[PBEsol] In2PSb (Cm): lowest optical phonon at the zone centre (negative if imaginary) = 33.37 cm⁻¹
[PET-MAD-S 1.6+D3(BJ) (machine-learned potential)] Al2S2Se (C2/m, monoclinic): lowest optical phonon at the zone centre (negative if imaginary) = 52.70 cm⁻¹
[PET-MAD-S 1.6 (machine-learned potential)] Ti2RuSi2 (P4/mbm, tetragonal): lowest optical phonon at the zone centre (negative if imaginary) = 93.99 cm⁻¹
[PBEsol] Ta3In2Se6 (R32, rhombohedral): lowest optical phonon at the zone centre (negative if imaginary) = 30.10 cm⁻¹
[PET-MAD-S 1.6 (machine-learned potential)] In5P2As3 (C2, monoclinic): lowest optical phonon at the zone centre (negative if imaginary) = 64.88 cm⁻¹
[PET-OMat-S (machine-learned potential)] Zr4NiS8 (C2/m, monoclinic): lowest optical phonon at the zone centre (negative if imaginary) = -54.11 cm⁻¹
[MACE-MPA-0 (machine-learned potential)] Ti5Ru6As (Immm, orthorhombic): lowest optical phonon at the zone centre (negative if imaginary) = 128.0 cm⁻¹
[PBEsol] HgZn2Te3 (I-4m2, tetragonal): lowest optical phonon at the zone centre (negative if imaginary) = 29.55 cm⁻¹
[PBEsol] TaNb3O8 (Immm): lowest optical phonon at the zone centre (negative if imaginary) = 103.2 cm⁻¹
[PBEsol] Sc2NiCu6 (C2/m, monoclinic): lowest optical phonon at the zone centre (negative if imaginary) = 109.3 cm⁻¹
[PET-OMAD-S (machine-learned potential)] LaRhPdIn2 (P4/nmm, tetragonal): lowest optical phonon at the zone centre (negative if imaginary) = -35.65 cm⁻¹
[PET-OMat-S (machine-learned potential)] Hf2ZrCN2 (Immm, orthorhombic): lowest optical phonon at the zone centre (negative if imaginary) = 131.5 cm⁻¹
[PET-OMat-S (machine-learned potential)] AgMnSe2 (R3m, rhombohedral) (remark: not the ground state): lowest optical phonon at the zone centre (negative if imaginary) = 42.91 cm⁻¹
[PET-OMAD-S (machine-learned potential)] MgHf2In3 (Cmmm): lowest optical phonon at the zone centre (negative if imaginary) = 88.58 cm⁻¹
[PBEsol] Y2VAsO8 (I-4m2, tetragonal): lowest optical phonon at the zone centre (negative if imaginary) = 86.35 cm⁻¹, mean electronic relative permittivity = 3.970, long-wavelength refractive index (mean over directions) = 1.993, birefringence (extraordinary less ordinary index) = 0.182
[SevenNet-0 (machine-learned potential)] LaLu2AlO6 (Pmn21, orthorhombic): lowest optical phonon at the zone centre (negative if imaginary) = 18.43 cm⁻¹